With DD-r2SCANH with spin-orbit coupling, we obtain for delafossite InAgO2 (#166) an Eg^dir − Eg (DD-r2SCANH) of 0.91 eV.
With DD-r2SCANH with spin-orbit coupling, we obtain for Pb2TlF7 (#12) an Eg^dir − Eg (DD-r2SCANH) of 0.09 eV.
With DD-r2SCANH with spin-orbit coupling, we obtain for SrIF (#62) an Eg^dir − Eg (DD-r2SCANH) of 0.00 eV.
Calculations on Bi2PbO6 (#162) with DD-r2SCANH with spin-orbit coupling yield an Eg^dir − Eg (DD-r2SCANH) of 0.56 eV.